Simulation summary

- trigonal Ba3Hf2ZrO9 (space group P-3m1): PBE0 theoretical widest DOS gap near the Fermi level EF 5.760 eV, theoretical HOMO-LUMO energy gap ΔEHL 5.760 eV
- tetragonal CaZrFe4Si4 (space group P4/mmm): OFR2 electronic DOS in a window of about ±0.4 eV centered on the Fermi energy 0.814 states/eV per atom, spin polarization ratio near the Fermi energy -33.12 %